Computed values

Task: estimate the DFT-LDA result for intermetallic Ag3Sn (I4/mmm, no. 139).
Answer: density of states within about 0.2 eV of the Fermi level 0.293 states/eV per atom and mean Fermi velocity 9.127 10⁵ m/s

Q: What does MACE-MPA-0 (machine-learned potential) give for intermetallic Ti2Ta2NbRu5 (P4/mmm, no. 123)?
A: The shear modulus (Hill average) is 64.63 GPa, the Young's modulus (Hill average) is 176.1 GPa, the elastic constant C11 is 331.8 GPa, the elastic constant C12 is 128.7 GPa, the elastic constant C13 is 163.9 GPa and the elastic constant C33 is 342.7 GPa.

Task: estimate the DFT (PBEsol) result for intermetallic VCr3Ru4 (Im-3m, no. 229).
Answer: Poisson's ratio (Hill average) 0.361, longitudinal speed of sound in a polycrystal 6.106 km/s, transverse speed of sound in a polycrystal 2.844 km/s and elastic Debye temperature 406.9 K

Q: What does DFT (PBEsol) give for BaAgSF (P4/nmm, no. 129)?
A: The computed band gap is 1.5 eV.

Q: What does r2SCAN meta-GGA give for a neutral Te vacancy in Sc5GaTe4 (I4/m) (30-atom cell, from the pure elements)?
A: The defect formation energy is 3.9 eV.

Q: What does r2SCAN meta-GGA give for ScBi2S4Cl (C2/m, no. 12)?
A: The lattice constant a is 12.50 Å, the lattice constant b is 3.852 Å and the lattice constant c is 8.976 Å.

Task: estimate the HISS result for the LaInOSe2 (110) surface (Aem2, no. 39) (thickness t = 7.9 Å).
Answer: ionization energy 6.2 eV

Task: estimate the HISS+SOC result for the β-strontium hafnium sulfide (100) surface (thickness t = 7.0 Å).
Answer: computed smallest direct gap 3.347 eV

Task: estimate the r2SCAN meta-GGA result for neutral interstitial arsenic in ordered In0.75Ga0.25As (Pm, no. 6) (simulation box of 32 atoms).
Answer: largest shift of a host atom 1.214 Å

Q: What does r2SCAN meta-GGA give for the intermetallic RuIn3 (100) surface (P42/mnm, no. 136) (thickness t = 17.5 Å)?
A: The computed band gap is 0.0 eV.

Task: estimate the MACE-MPA-0 (machine-learned potential) result for the intermetallic WRh4Pt4 (001) surface (I4/mmm, no. 139) (thickness t = 3.9 Å).
Answer: surface energy 2.2 J/m2

Q: What does HSE06+D3(BJ) give for a neutral missing platinum atom (next to 4 Se and 2 Te) in a sheet of ordered PtSe1.5Te0.5 (simulation box of 24 atoms) (remark: doubtful)?
A: The work function is 5.5 eV.